Simulation summary

With r2SCAN+rVV10, we obtain for KSbS2 in C2/c, #15 a formation enthalpy of -0.9 eV per atom. With r2SCAN+rVV10, we obtain for AgGaTeSe in I212121, #24 an atomic volume of 27 Å³ per atom. With r²SCAN, we obtain for a (2 3 0)-oriented Y3Ag surface in Pnma, #62 a specific surface energy of 1.1 J m-2. With r²SCAN, we obtain for a (0 0 1)-oriented K2Se3 surface in Cmc21, #36 a specific surface energy of 0.2 J m-2. Calculations on Ca7Zr(BO3)6 in R-3 with r²SCAN yield a magnetization M of 0.0 Bohr magnetons per atom. With r²SCAN, we obtain for O'3-NaNiO2 in C2/m, #12 a D_calc of 4.83 g/cm³, a decomposition energy (negative if stable) of -24 meV atom⁻¹ and an E_coh of 4.26 eV per atom. As measured, NaNiO2 (C2/m) has a density of 4.72 g/cm³ (monoclinic low-temperature form). With HSE, we obtain for Li2PbSiO4 in I-42m a theoretical smallest direct band-gap energy E_g,dir of 4.56 eV. With r²SCAN, we obtain for Ra2HBr2F in P4/nmm, #129 an atomic volume of 28 Å³ per atom. Calculations on a (0 1 0)-oriented PON9 surface in P21/c, #14 with r2SCAN+rVV10 yield a specific surface energy of 0.2 J m-2. Calculations on MgTi3N in Pm-3m, #221 with r2SCAN+DMFT at 600 K with a fixed double counting, paramagnetic yield a paramagnetic DMFT band gap of 0.0 eV, an effective mass enhancement from dynamical mean-field theory of 1.20 and a DMFT local moment μ_loc (instantaneous) of 1.618 μB. With r2SCAN+rVV10, we obtain for PbIn2O5 in Cmcm, #63 an atomic volume of 15 Å³ per atom. Calculations on a (1 0 2)-oriented KInSe2 surface in I-42d, #122 with r2SCAN+rVV10 yield a specific surface energy of 0.5 J m-2. Calculations on roquesite (CuInS2) with the RPA on a second structure type (on r2SCAN's orbitals) yield a RPA total energy of the α-NaFeO2-type polymorph relative to this structure of 154 meV atom⁻¹ and an absolute RPA energy difference from the α-NaFeO2-type structure of 154 meV atom⁻¹. Calculations on TiAl2Si in I4/mmm with r²SCAN yield a formation enthalpy of -0.4 eV per atom. With r²SCAN, we obtain for Eu3Ga5 in Cmcm an incompressibility of 51 GPa. Calculations on LiMgSbO4 in P4122, #91 (nonmagnetic calculation) with r2SCAN+rVV10 yield a D_calc of 4.62 g/cm³ and an E_coh of 4.73 eV per atom.